| Formula | Case | Method | Remark | Cation–anion polar displacement along the film normal in cation plane 2 [Å] | Cation–anion polar displacement along the film normal in cation plane 3 [Å] | Cation–anion polar displacement along the film normal in cation plane 4 [Å] | Cation–anion polar displacement along the film normal in cation plane 5 [Å] | Cation–anion polar displacement along the film normal in cation plane 6 [Å] | Cation–anion polar displacement along the film normal in cation plane 7 [Å] |
|---|---|---|---|---|---|---|---|---|---|
| a shorted capacitor of polar (Pca21) Hf0.5Zr0.5O2 (001) between W(110) electrodes | 8 cation planes thick, ordered alloy, bcc W strained to fit the film, abrupt single-domain model, polarization counted from cubic fluorite, polarized from bottom to top, with one added H atom in the bottom electrode, one per 79 Å², neutral cell, planes counted from the interface that the polarization points away from | r²SCAN+rVV10 | not checked against measurements | 0.29 | 0.31 | 0.31 | 0.31 | 0.32 | 0.32 |
| a shorted capacitor of polar (Pca21) Hf0.5Zr0.5O2 (001) between RuAl(110) electrodes | 8 cation planes thick, ordered alloy, CsCl-type RuAl strained to fit the film, abrupt single-domain model, polarization counted from cubic fluorite, with 1/2 N added for each outermost cation at its top interface, polarized toward the top interface, planes counted from the interface that the polarization points away from | r²SCAN+rVV10 | not checked against measurements | 0.27 | 0.28 | 0.28 | 0.28 | 0.28 | 0.28 |
| a shorted capacitor of polar (Pca21) Hf0.5Zr0.5O2 (001) between Mo(110) electrodes | 8 cation planes thick, ordered alloy, bcc Mo strained to fit the film, single domain, polarization counted from cubic fluorite, with In in place of all the outermost cations and 1/2 O removed for each outermost cation at its top interface, polarized away from the top interface, planes counted from the interface that the polarization points away from | r²SCAN+rVV10 | not checked against measurements; an interface reacted | 0.21 | 0.16 | 0.17 | 0.16 | 0.16 | 0.15 |
| ferroelectric o-phase (Pca21) ZrO2 (001) layer between two grounded Pt (110) contacts | 8 cation planes thick, fcc Pt strained to fit the film, abrupt single-domain model, polarization counted from cubic fluorite, polarized from bottom to top, with one O moved from the film's outermost layer into the electrode at the bottom interface, one per 80 Å², neutral cell, planes counted from the interface that the polarization points away from | r²SCAN+rVV10 | not checked against measurements; the electrode is strained by up to 5.3%; an electrode reconstructed; the defect may be spread over several sites | 0.32 | 0.33 | 0.33 | 0.34 | 0.35 | 0.37 |